First-principles data

When WFeP (space group P-62m, No. 189) is calculated with r²SCAN, the crystallographic density Dx is 12.36 g/cm^3, the cohesion energy is 5.60 eV per atom and the density of states at the Fermi level is 0.682 per eV per atom.

When Sc2Sn2O5 (space group P2_1/c, No. 14) is calculated with r²SCAN+rVV10, the crystallographic density Dx is 5.07 g/cm^3, the energy relative to the most stable decomposition products is 75 meV/atom and the cohesion energy is 6.04 eV per atom.

We ran r²SCAN+U on BeMn2F6 (space group Ccce, No. 68) and found that its crystallographic density Dx is 4.10 g/cm^3 and its energy relative to the most stable decomposition products is 45 meV/atom.

We ran r²SCAN+rVV10 on AgZn2InS4 (space group P3m1, No. 156) and found that its crystallographic density Dx is 5.09 g/cm^3 and its cohesion energy is 3.42 eV per atom.

We ran r²SCAN+U on K4Fe3GaO8 (space group P-4, No. 81) and found that its crystallographic density Dx is 3.47 g/cm^3 and its energy relative to the most stable decomposition products is 15 meV/atom.

We ran r²SCAN+rVV10 on CaMg3Te4 (space group P4/mmm, No. 123) and found that its crystallographic density Dx is 4.69 g/cm^3, its energy relative to the most stable decomposition products is 55 meV/atom and its cohesion energy is 3.41 eV per atom.

We ran r²SCAN+rVV10 on IrP2O5 (space group P-1, No. 2) and found that its crystallographic density Dx is 5.40 g/cm^3, its energy relative to the most stable decomposition products is 152 meV/atom and its cohesion energy is 5.36 eV per atom.

When Ni2AlSi (space group Fm-3m, No. 225) is calculated with GGA-PBEsol, the crystallographic density Dx is 6.41 g/cm^3, the energy relative to the most stable decomposition products is 43 meV/atom and the density of states at the Fermi level is 0.29 per eV per atom.

We ran r²SCAN on Eu3Cu2Se4 (space group C2/c, No. 15) and found that its crystallographic density Dx is 6.78 g/cm^3, its energy relative to the most stable decomposition products is 100 meV/atom and its cohesion energy is 4.25 eV per atom.

We ran r²SCAN on Fe2NiGa (space group P4/nmm, No. 129) and found that its crystallographic density Dx is 8.50 g/cm^3, its energy relative to the most stable decomposition products is 2 meV/atom, its cohesion energy is 4.41 eV per atom and its density of states at the Fermi level is 0.52 per eV per atom.

When Ti4CrGa3 (space group I4/mcm, No. 140) is calculated with r²SCAN, the crystallographic density Dx is 5.93 g/cm^3, the energy relative to the most stable decomposition products is 0 meV/atom, the cohesion energy is 4.29 eV per atom and the density of states at the Fermi level is 0.50 per eV per atom.

When MnAl2 (space group I4/mmm) is calculated with r²SCAN, the crystallographic density Dx is 4.27 g/cm^3 and the cohesion energy is 3.69 eV per atom.

When InGa2AlO6 (space group P2/m) is calculated with r²SCAN, the crystallographic density Dx is 5.66 g/cm^3, the energy relative to the most stable decomposition products is 26 meV/atom and the cohesion energy is 5.18 eV per atom.

When WReCo2B2 (space group Pmn2_1, No. 31) is calculated with r²SCAN, the crystallographic density Dx is 14.21 g/cm^3, the energy relative to the most stable decomposition products is 0 meV/atom, the cohesion energy is 6.53 eV per atom and the density of states at the Fermi level is 0.46 per eV per atom.

We ran HSE06+D3 on PtVSbS6 (space group P2/m, No. 10) and found that its crystallographic density Dx is 5.41 g/cm^3.

We ran r²SCAN on AgNbF6 (space group Fm-3m, No. 225) and found that its crystallographic density Dx is 3.19 g/cm^3, its energy relative to the most stable decomposition products is 16 meV/atom and its cohesion energy is 4.67 eV per atom.